Simulation summary

According to SevenNet-l3i5 (machine-learned potential), Ni3Co4Ir [C2/m] has a cell volume per atom of 11.2 Å^3/atom.